Compound; Symmetry; Case; Functional; Remark; Result
CaAl2TiO6; R-3; -; PBEsol; doubtful; lattice thermal conductivity along the c axis at 300 K 4.312 W/(m K)
AgAsO3; C2/m; -; HISS+SOC; -; mean electron effective mass 0.35 electron masses
rhombohedral ordered In₀.₂Al₀.₈As₀.₈Sb₀.₂; R3m, no. 160; in the InAl₄P₄Sb lattice; PBEsol; -; lowest optical phonon at the zone centre (negative if imaginary) 25.47 cm⁻¹
Zr3MoCN3; Amm2; -; HSE06; doubtful: the k-mesh, or the interpolation on it, may be too coarse; density of states within about 0.2 eV of the Fermi level 0.244 states/eV per atom
tetragonal KMg₄SbBi₂; P4/mmm, no. 123; -; SevenNet-l3i5 (machine-learned potential); -; "elastic constant C11 29.24 GPa; elastic constant C12 12.34 GPa; elastic constant C13 15.86 GPa; elastic constant C33 33.70 GPa; elastic constant C44 -1.07 GPa"
orthorhombic GaB₃N₂As₂; Imm2, no. 44; in the GaB₃N₂P₂ lattice; SOGGA; -; calculated band gap 0.0 eV
rhombohedral ordered Mg₀.₄Zn₀.₆S₀.₂Te₀.₈; R3m, no. 160; biaxially strained by +1% in the (11-20) plane; r2SCAN; -; "lattice constant a 4.334 Å; lattice constant c 53.36 Å; density 4.556 g/cm³; mean distance to the nearest neighbour 2.606 Å; shortest distance from S to its first shell of neighbours 2.465 Å; longest distance from S to its first shell of neighbours 2.591 Å"
rhombohedral InGa₆Sb₅As₂; R3m, no. 160; -; optB86b-vdW; doubtful: it includes the strain energy of another functional's geometry; formation energy -0.1 eV per atom
tetragonal NbV₂Rh₃; P4/mmm, no. 123; -; MACE-MPA-0 (machine-learned potential); -; "shear modulus (Hill average) 91.50 GPa; Young's modulus (Hill average) 241.4 GPa; elastic constant C11 378.8 GPa; elastic constant C12 104.7 GPa; elastic constant C13 165.3 GPa; elastic constant C33 381.1 GPa"
tetragonal GaAl₂P₂Sb; I-4m2, no. 119; -; PBEsol; -; volume 23 Å³ per atom
cubic Ca₆SnPbNF; F-43m, no. 216; -; HSE06; -; volume 24 Å³ per atom
WSe2O; P4/mmm; -; r2SCAN; -; "density 6.445 g/cm³; mean distance to the nearest neighbour 2.178 Å; mean distance from O to its 2 nearest neighbours 1.883 Å; mean distance from Se to its 2 nearest neighbours 2.474 Å"
monoclinic Y₂C₃N₆; C2/m, no. 12; biaxially strained by -1.2% in the (001) plane; N12; -; "mean electronic relative permittivity 4.450; long-wavelength refractive index (mean over directions) 2.110"
rhombohedral ZrSi₅C₆; R3, no. 146; -; PET-OMAD-S (machine-learned potential); -; "shear modulus (Hill average) 118.6 GPa; Young's modulus (Hill average) 295.3 GPa; elastic constant C11 363.1 GPa; elastic constant C12 150.6 GPa; elastic constant C13 92.33 GPa; elastic constant C33 348.0 GPa"
3R delafossite YCuO₂; -; biaxially strained by +1% in the (11-20) plane; r2SCAN; -; strain normal to the (11-20) plane -0.814 %
cubic ordered Ge₂.₅Si₀.₅N₄; F-43m, no. 216; biaxially strained by +1.5% in the (111) plane; r2SCAN; -; "energy relative to the unstrained cell 8.666 meV/atom; mean in-plane stress, positive in tension 9.335 GPa"
orthorhombic Ba₂CuPdSn₆; Amm2, no. 38; -; PBEsol; -; "longitudinal speed of sound in a polycrystal 3.661 km/s; transverse speed of sound in a polycrystal 1.988 km/s; elastic Debye temperature 222.3 K"
monoclinic ZnSc₂SeS₃; Cm, no. 8; -; PBEsol; -; formation energy -1.3 eV per atom
monoclinic Fe₅Ga; C2/m, no. 12; uniaxial strain ∥ [010]: +0.8%; r2SCAN; -; "density of states within about 0.2 eV of the Fermi level 0.488 states/eV per atom; spin polarisation near the Fermi level -22.93 %; largest spin moment on one atom 2.731 μB; energy relative to the unstrained cell 0.596 meV/atom; uniaxial stress, positive in tension 1.946 GPa"
CsRb7Te4; Pm; -; r2SCAN+D3(BJ); -; "mean electronic relative permittivity 3.663; long-wavelength refractive index (mean over directions) 1.914"
rhombohedral TiNb₃Ru; R3m, no. 160; -; PET-OMat-S (machine-learned potential); -; "transverse speed of sound in a polycrystal 2.440 km/s; elastic Debye temperature 318.9 K"
trigonal ordered MoAs₀.₂₅P₁.₇₅; P3m1, no. 156; -; PET-OMAD-S (machine-learned potential); -; "transverse speed of sound in a polycrystal 3.348 km/s; elastic Debye temperature 439.8 K"
LaYO2Se; I4mm; -; PBEsol; -; highest zone-centre vibration of the computed cell 591.0 cm⁻¹
Mg3VO4; P2/c; -1.2% biaxial strain in the (100) plane; GW (G0W0@r2SCAN); -; calculated smallest direct gap 3.404 eV